First-principles data

* Cr3Ir2Au2 [P4/mmm, No. 123]: r²SCAN density 14.93 g/cm³, energy above competing phases 38 meV/atom, cohesive energy 4.66 eV/atom, states at Fermi level 0.78 per eV per atom
* CoNi4Zn2Ga2Ge2 [Immm, No. 71]: r²SCAN density 8.53 g/cm³, cohesive energy 3.82 eV/atom, states at Fermi level 0.425 per eV per atom
* Hf11Ge2N10(0001) surface [P-3m1, No. 164]: r²SCAN (remark: perhaps lowered by a distortion) surface energy 0.25 J/m2
* MnFe4Si3 [Cmcm, No. 63]: r²SCAN density 6.46 g/cm³, energy above competing phases -7 meV/atom, cohesive energy 4.78 eV/atom, states at Fermi level 0.42 per eV per atom